Calculated properties

formula & space group & method & calculated lowest direct bandgap [eV] \\
\hline
ordered HgS0.2Te0.8 & Imm2 & MVS & 0.685 \\